First-principles data

F-terminated α-Al2O3(0001) (15.3 F/nm²), reaction Al(NMe2)* + F* + HNMe2(g) → Al(NMe2)2* + HF(g) at a top Al atom (originally bonded to 3 O and 3 F), surface unit cell of 1.37 nm²
functional: rev-vdW-DF2//r²SCAN+rVV10
remark: not checked against measurements; a state may be metastable
energy of reaction for ligand uptake: 2.27 eV

CaPdCd in Pnma, #62, structure optimized with r2SCAN, axes chosen so that c > a > b
functional: LAK + Boltzmann transport with a constant mean free path
remark: the same calculation in r2SCAN missed its lab check; a component's sign depends on the scattering that is assumed
ordinary Hall coefficient for B ∥ a and ω_cτ ≪ 1 at 295 K (R_H < 0 for electrons): -0.938 ×10⁻¹⁰ m³/C
weak-field ordinary Hall coefficient at 295 K with the magnetic field along the b axis: -2.62 ×10⁻¹⁰ m³/C
ordinary weak-field Hall coefficient at 295 K with the field along the c axis (negative for electron-like carriers): -1.48 ×10⁻¹⁰ m³/C
orientationally averaged weak-field ordinary Hall coefficient at 295 K: -1.68 ×10⁻¹⁰ m³/C

amorphous In-Ga-Zn-O (In:Ga:Zn = 5:1:3), O atom (bonded to 3 In and 1 Zn; 3.40 Å from the defect) at interstitial H (charge -1; as H on metal; nearest metals In at 1.9 Å, In at 1.9 Å, In at 2.5 Å, In at 2.8 Å and Zn at 3.3 Å)
functional: LAK on r²SCAN geometries
remark: such values missed their lab check; a learned potential made the glass; usually not the lowest form at this charge
¹⁷O quadrupole coupling constant (C_Q): -3.31 MHz

bare W(110), Cl atom (bonded to 3 W of the surface) of the adsorbed product of the step SiH2Cl2 → SiH2Cl* + Cl*, coverage 0.88 per nm²
functional: r²SCAN ΔSCF on r²SCAN+rVV10 geometries
remark: not checked against measurements; the product may have lower forms
Cl 2p3/2 XPS chemical shift referenced to Cl bonded to Si in the free SiH2Cl2 molecule after addition of the adsorbate-free surface's work function: -1.91 eV
initial-state term of ΔE_B(Cl 2p3/2) relative to Cl attached to Si in SiH2Cl2 gas, after adding the work function Φ of the adsorbate-free surface: 1.56 eV
Cl 2p3/2 BE shift due to final-state effects, referenced to Cl bound to Si in SiH2Cl2 vapor (WF of the adsorbate-free surface added to the BE): -3.47 eV

(Zn, Sn)-codoped w-AlN with Zn on 12.5% and Sn on 12.5% of cation sites, zero stress, one Al36Zn6Sn6N48 special quasirandom structure (SQS)
functional: DFT-PBEsol
longitudinal wave velocity along the c axis at constant electric displacement: 8.98 km s⁻¹

initially bare TiN(111), ending in Ti, after replacing 3.2 N per nm² by 3 Cl each, reaction N(surface) + 3/2 Cl2(g) → 3 Cl(surface) + 1/2 N2(g), surface unit cell of 0.93 nm²
functional: RPBE//r²SCAN+rVV10
remark: not checked against measurements; its electronic state is in doubt; r2SCAN+rVV10's magnetism here may be an artefact
average reaction energy from zero to this coverage: -6.37 eV

bare h-La2O3(0001) slab, reaction LaCl3(PEt3)* + 3 H* (on O) → La vacancy holding 3 H + LaCl3(PEt3)(g) at a top La atom (originally bonded to 6 O), surface unit cell of 1.20 nm²
functional: rev-vdW-DF2//r²SCAN+rVV10
remark: not checked against measurements; a state may be metastable
etch product desorption energy: 4.04 eV

Cu at the Σ13 (510)[001] symmetric tilt grain boundary in bcc Mo, interstitial, 1.32 solute atoms per nm²
functional: PBEsol + Landauer transport
remark: the same calculation in r2SCAN missed its lab check on pure metals' clean boundaries; may not be converged
solute-induced increase in specific grain boundary resistance: 0.027 fΩ m²
specific resistance: 0.587 fΩ m²
mean electron reflection probability: 42.7 %
Landauer conductance divided by cross-sectional area: 0.7282 ×10¹⁵ S/m²